{"formula": "ordered Sn₀.₅Si₀.₅Pb₃", "sg": "Amm2, No. 38", "xc": "DFT (LDA)", "remark": "doubtful: it includes the strain energy of another functional's geometry", "formation energy per atom [eV atom⁻¹]": 0.1}
{"formula": "PtCu8", "sg": "I4/mmm", "xc": "DFT-r2SCAN", "formation energy per atom [eV atom⁻¹]": -0.1}
{"formula": "La-Ag-Al compound LaAg₄Al₂", "sg": "I4/mmm, No. 139", "xc": "MACE-MPA-0 (machine-learned potential)", "formation energy per atom [eV atom⁻¹]": -0.3}
{"formula": "cadmium manganese germanide CdMnGe", "sg": "P4/nmm, No. 129", "xc": "DFT-r2SCAN", "formation energy per atom [eV atom⁻¹]": 0.0}
{"formula": "calcium scandium silver germanide Ca₂ScAg₄Ge₃", "sg": "P4̄m2, No. 115", "xc": "MACE-MPA-0 (machine-learned potential)", "formation energy per atom [eV atom⁻¹]": -0.3}
{"formula": "RbAuTeSe2", "sg": "C2/c", "xc": "OFR2", "formation energy per atom [eV atom⁻¹]": -0.5}
{"formula": "lanthanum uranium oxide La₆UO₁₂", "sg": "R3̄, No. 148", "xc": "DFT-PBEsol", "formation energy per atom [eV atom⁻¹]": -3.5}
{"formula": "SnSeS", "sg": "P3m1, No. 156", "xc": "r2SCAN+rVV10", "remark": "doubtful: it includes the strain energy of another functional's geometry", "formation energy per atom [eV atom⁻¹]": -0.5}
{"formula": "Sb₂B₂P₃As", "sg": "P3m1, No. 156", "xc": "DFT-PBEsol", "formation energy per atom [eV atom⁻¹]": 0.0}
{"formula": "barium yttrium lithium sulfide BaYLiS₃", "sg": "P2₁/m, No. 11", "xc": "MACE-MPA-0 (machine-learned potential)", "formation energy per atom [eV atom⁻¹]": -1.9}
{"formula": "Nb-Ru-Cu compound NbRuCu₄", "sg": "F4̄3m, No. 216", "xc": "PET-OMat-S (machine-learned potential)", "formation energy per atom [eV atom⁻¹]": 0.0}
{"formula": "Lu3Ru2Zn4", "sg": "C2/m", "xc": "optB88-vdW", "formation energy per atom [eV atom⁻¹]": -0.4}
{"formula": "Ti-Mn-Rh compound TiMnRh₂", "sg": "Pmmm, No. 47", "xc": "PET-OMat-S (machine-learned potential)", "formation energy per atom [eV atom⁻¹]": -0.6}
{"formula": "Ir-Ag-Cu compound Ir₂AgCu₄", "sg": "R3m, No. 160", "xc": "SevenNet-0 (machine-learned potential)", "formation energy per atom [eV atom⁻¹]": 0.1}
{"formula": "yttrium iron platinum silicide Y₂FePt₃Si₄", "sg": "P4̄m2, No. 115", "xc": "SevenNet-l3i5 (machine-learned potential)", "formation energy per atom [eV atom⁻¹]": -1.0}
{"formula": "Ag₃TeSe₄", "sg": "C2/m, No. 12", "xc": "DFT-PBEsol", "formation energy per atom [eV atom⁻¹]": 0.0}
{"formula": "zirconium aluminum telluride Zr₃AlTe", "sg": "Cmcm, No. 63", "xc": "OFR2", "remark": "doubtful: it includes the strain energy of another functional's geometry", "formation energy per atom [eV atom⁻¹]": -0.4}
{"formula": "Fe-Ni-Ag compound FeNiAg₂", "sg": "P4mm, No. 99", "xc": "PET-OMat-S (machine-learned potential)", "formation energy per atom [eV atom⁻¹]": 0.2}
{"formula": "Cu3IrAl8", "sg": "Pm-3m", "xc": "DFT-r2SCAN", "formation energy per atom [eV atom⁻¹]": -0.3}
{"formula": "Y-Pt-In-Ga compound Y₂Pt₄InGa", "sg": "P3̄m1, No. 164", "xc": "DFT-PBEsol", "formation energy per atom [eV atom⁻¹]": -1.0}
{"formula": "tungsten platinum nickel germanide WPtNi₂Ge₂", "sg": "P4mm, No. 99", "xc": "optPBE-vdW", "remark": "doubtful: it includes the strain energy of another functional's geometry", "formation energy per atom [eV atom⁻¹]": 0.0}
{"formula": "D022-TiNi₃", "xc": "BEEF-vdW", "formation energy per atom [eV atom⁻¹]": -0.4, "experiment": "TiNi3 (P63/mmc): formation enthalpy -140.3 kJ/mol"}
{"formula": "La₂Hg₆SiGe", "sg": "Amm2, No. 38", "xc": "SG4", "remark": "doubtful: it includes the strain energy of another functional's geometry", "formation energy per atom [eV atom⁻¹]": -0.4}
{"formula": "Ta2Mo2S7Te", "sg": "P3m1", "xc": "rev-vdW-DF2", "formation energy per atom [eV atom⁻¹]": -1.0}
{"formula": "Ba₂Fe₂OSe₂Cl₂", "sg": "I4/mmm, No. 139", "xc": "DFT-HSE06", "formation energy per atom [eV atom⁻¹]": -1.8}
{"formula": "nickel cadmium zinc selenide Ni₂CdZnSe₄", "sg": "I4̄2m, No. 121", "xc": "vdW-DF2", "formation energy per atom [eV atom⁻¹]": -0.4}
{"formula": "CuGeIn₂O₅", "sg": "P3m1, No. 156", "xc": "rev-vdW-DF2", "formation energy per atom [eV atom⁻¹]": -1.1}
{"formula": "lead tin zinc selenide PbSnZnSe₃", "sg": "Imm2, No. 44", "xc": "DFT-HSE06", "remark": "doubtful: it includes the strain energy of another functional's geometry", "formation energy per atom [eV atom⁻¹]": -0.5}
{"formula": "Ta-Mo-Co-Ni compound TaMoCo₃Ni₃", "sg": "Amm2, No. 38", "xc": "optB88-vdW", "remark": "doubtful: it includes the strain energy of another functional's geometry", "formation energy per atom [eV atom⁻¹]": -0.2}
{"formula": "ScHfIrCo", "sg": "F-43m", "xc": "DFT-r2SCAN", "remark": "doubtful: it includes the strain energy of another functional's geometry", "formation energy per atom [eV atom⁻¹]": -0.8}
{"formula": "cerium hafnium oxide Ce₂HfO₆", "sg": "P3̄m1, No. 164", "xc": "DFT-PBEsol", "formation energy per atom [eV atom⁻¹]": -3.5}
{"formula": "Sr₃As₂O₈", "sg": "R3̄m, No. 166", "xc": "DFT-r2SCAN", "formation energy per atom [eV atom⁻¹]": -2.5, "experiment": "formation enthalpy -800.7 kcal/mol (single crystal, 298 K)"}